HSE06 with spin–orbit coupling gives mobile electrons in BaTe2O6 in Cmcm a Seebeck coefficient at 300 K (doping 1e+18 per cm³) of -512 μV/K, a Seebeck coefficient at 300 K (doping 1e+19 per cm³) of -316 μV/K, a Seebeck coefficient at 300 K (doping 1e+20 per cm³) of -137 μV/K and a Seebeck coefficient at 300 K (doping 1e+21 per cm³) of -37 μV/K.